First-principles data

crystal  symmetry  theory  result
B2FeNb2  No. 127  PBEsol  current-weighted MFP at room temperature 4.9 nm; absolute spin polarisation of the current 0.0 %
double perovskite Ba2IrLuO6  -  PBEsol  current-weighted MFP at room temperature 5.3 nm; conductivity spin polarization (σ_maj − σ_min)/(σ_maj + σ_min) -100 %